First-principles data

formula  symmetry  case  theory  result
NbTi₃N₄  Pm3̄m  T/K = 600  DFT (r2SCAN)  size of cubic forces relative to harmonic forces in per cent for classical thermal motion 19; four-phonon share of heat-carrying phonon scattering in per cent 40; Wigner coherence term as a percentage of total κ_L 4
Au2AsP2  C2/m  electrons  HSE06+SOC  peak relaxation-time-normalized power factor at 300 K 2.8 ×10¹⁰ W/(m K² s); peak relaxation-time-normalized power factor at 600 K 12 ×10¹⁰ W/(m K² s); peak relaxation-time-normalized power factor at 900 K 28 ×10¹⁰ W/(m K² s)